Computed values

4H-SiC, beryllium–gallium complex (BeSi–GaSi), 4H polytype, charge 0, spin 1/2, on the hexagonal site of Si and the hexagonal site of Si, about C1 symmetry, nucleus: Si with 4 C at 1.85 to 1.91 Å, 1.85 Å from the atom with the most spin by r2SCAN on HSE06 geometries (remark: not fully relaxed; probably depends on the cell's size; the isotropic part lacks core polarization) → isotropic hyperfine constant a(²⁹Si) 10.8 MHz, axial spin-dipolar term b of the ²⁹Si A-tensor (A∥ = a_iso + 2b) -0.66 MHz
Si, gold–gallium complex (AuSi–GaSi), charge -1, spin 1/2, about Cs symmetry, nucleus: Si with 4 Si at 2.32 to 2.36 Å, 4.69 Å from the atom with the most spin, mean of 2 alike by HSE06 (remark: the isotropic part lacks core polarization) → isotropic hyperfine constant a(²⁹Si) -13.9 MHz, axial spin-dipolar term b of the ²⁹Si A-tensor (A∥ = a_iso + 2b) -2.49 MHz